DFT results

ordered NbW$_{0.5}$Mo$_{1.5}$ (space group Cmmm, orthorhombic) by r²SCAN+SOC → energy of formation -0.11 eV/atom
TaRhGe(010) surface (space group Pnma, orthorhombic), 5.7 Å thick layer by WC → work function 4.52 eV
Pd$_{5}$Ni(110) surface (space group P4/mmm, tetragonal), 3.8 Å thick layer by GGA-PBEsol → net moment 0.38 μB/atom
ordered Ta$_{0.25}$Nb$_{0.75}$B (space group Pm-3m, cubic) by PBEsol+DMFT → computed band gap 0.00 eV
SiC$_{2}$N$_{4}$ (space group Pn-3m, cubic), Be-for-C substitution (Be$_\text{C}$), 1-in-16 replacement by HSE → lattice constant a 6.673 Å, mean distance from the doped site to its 2 nearest neighbours 1.480 Å, change in volume per atom 1.654 %
La$_{2}$FeGaC (space group P4/mmm, tetragonal) by HSE (remark: doubtful) → bulk modulus 74 GPa
Mg$_{14}$InBi (space group P4/mmm, tetragonal), neutral Mg vacancy (V$_\text{Mg}$) (site 1 of 5), 32-atom host supercell, chemical potentials taken from the elemental phases by r²SCAN → defect formation energy 0.78 eV
ordered In$_{0.5}$Ga$_{0.5}$S$_{0.5}$Se$_{0.5}$ (space group Pmn2$_{1}$, orthorhombic), neutral Ga antisite on the In site (Ga$_\text{In}$), 32-atom host supercell, chemical potentials taken from the elemental phases by GGA-PBEsol → defect formation energy 0.02 eV
Sc$_{2}$NbZn(110) surface (space group P4/mmm, tetragonal), 4.3 Å thick layer by HSE03 → density of states within about 0.2 eV of the Fermi level 0.732 states/eV per atom
Au (space group C2/m, monoclinic) by r²SCAN → density of states within about 0.4 eV of the Fermi level 0.276 states/eV per atom
FeSi2 (space group P4/mmm), Na substituting for Fe, 12.5% Na by r²SCAN → density of states within about 0.4 eV of the Fermi level 0.266 states/eV per atom, spin polarisation near the Fermi level 39.75 %, net spin moment of the cell 3.204 μB, largest spin moment on one atom 0.891 μB
TiFeP(10-10) surface (space group P-62m, hexagonal), 5.1 Å thick layer by GGA-PBEsol → mean distance to the nearest neighbour 2.341 Å, distance between the film's outermost nuclei 4.088 Å, shortest distance between two atoms 2.296 Å
SrTl(110) surface (space group Pm-3m, cubic), 8.5 Å thick layer by r²SCAN+D3(BJ) → work function 3.23 eV
Ta$_{8}$Nb$_{5}$ (space group P-1, triclinic) by r²SCAN → lattice constant a 5.474 Å, lattice constant b 5.479 Å, lattice constant c 8.106 Å, density 13.54 g/cm³, mean distance to the nearest neighbour 2.823 Å, shortest distance between two atoms 2.796 Å
Na$_{2}$CdSnO$_{4}$ (space group P2/m, monoclinic), neutral O vacancy (V$_\text{O}$) (next to 1 Cd, 3 Na and 2 Sn), 32-site supercell by GGA-PBEsol → computed widest gap near the Fermi level 1.150 eV, computed gap between filled and empty levels 1.150 eV
AgBrCl (space group P2$_{1}$/m, monoclinic), freestanding sheet, 2-layer by HSE12s+SOC → work function 7.08 eV
Pd$_{2}$Bi(110) surface (space group Cmc2$_{1}$, orthorhombic), 10.1 Å thick layer by HSE03 → computed band gap 0.00 eV; vs experiment: bulk Pd2Bi (phase not stated): band gap 0 eV (a metal, no gap)
Ti$_{6}$GeSi$_{2}$(10-10) surface (space group P-62m, hexagonal), 5.9 Å thick layer by SG4 → density of states within about 0.2 eV of the Fermi level 1.674 states/eV per atom
Al$_{2}$BP$_{2}$As(100) surface (space group I-4m2, tetragonal), 9.1 Å thick layer by HSEsol → electron affinity 4.87 eV
NaLi$_{2}$CrO$_{4}$ (space group I-42m, tetragonal), Sr-for-Na substitution (Sr$_\text{Na}$), 1-in-4 replacement by r²SCAN → lattice constant a 5.101 Å, lattice constant c 6.919 Å, mean distance from the doped site to its 4 nearest neighbours 2.444 Å, change in volume per atom 0.422 %
Ca3Zn2Si4 (space group C2/m) by r²SCAN+D4 → computed band gap 0.00 eV
Hf6BGe2 (space group P31m), neutral Hf vacancy (11-fold site), 27-atom cell by LDA → density of states within about 0.4 eV of the Fermi level 0.764 states/eV per atom
Li2InAlSe4 (space group I-42m), neutral Al-on-In antisite, 40-atom cell by r²SCAN → mean outward shift of the defect site's first shell of neighbours -0.187 Å, largest shift of a host atom 0.187 Å
Bi$_{4}$As$_{3}$ (space group R-3m, rhombohedral), Sb-for-Bi substitution (Sb$_\text{Bi}$) (3-fold site), 1-in-16 replacement by r²SCAN+SOC (remark: doubtful: it includes the strain energy of another functional's geometry) → substitution energy 0.11 eV
PtHg, (110) film, about 8 Å thick by GGA-PBEsol → lattice constant a 3.880 Å, lattice constant b 4.205 Å, mean distance to the nearest neighbour 2.791 Å, height between the outermost atoms 6.769 Å
PtAuAl$_{4}$ (space group P4/mmm, tetragonal), Pb-for-Al substitution (Pb$_\text{Al}$), 1-in-16 replacement by SCAN+rVV10 → density of states within about 0.4 eV of the Fermi level 0.345 states/eV per atom
HfZr$_{3}$O (space group R-3m, rhombohedral), F-for-O substitution (F$_\text{O}$), 1-in-7 replacement by r²SCAN → density of states within about 0.4 eV of the Fermi level 0.767 states/eV per atom
ordered BaPbTa$_{0.5}$Nb$_{1.5}$O$_{6}$ (space group I4mm, tetragonal) by MACE-MPA-0 (machine-learned potential) → shear modulus (Hill average) 58.20 GPa, Young's modulus (Hill average) 156.4 GPa, highest zone-centre vibration of the computed cell 608.5 cm⁻¹, energy of mixing from BaPbTa2O6 and BaPbNb2O6 in the P4/mmm structure -4.715 meV/atom, Poisson's ratio (Hill average) 0.344, longitudinal speed of sound in a polycrystal 5.568 km/s
AlB$_{3}$As$_{4}$(11-20) surface (space group R3m, rhombohedral), 3.5 Å thick layer by r²SCAN+SOC (remark: doubtful: it includes the strain energy of another functional's geometry) → surface energy 0.68 J/m2
CuMgP$_{2}$O$_{7}$ (space group C2/c, monoclinic) by HSE → net moment 0.09 μB/atom
CoCu$_{3}$(010) surface (space group C2/m, monoclinic), 6.1 Å thick layer by r²SCAN → net moment 0.48 μB/atom
ordered FrBr$_{0.2}$Cl$_{0.2}$I$_{0.6}$ (space group Cm, monoclinic) by r²SCAN → mean electron mass 0.34 m_e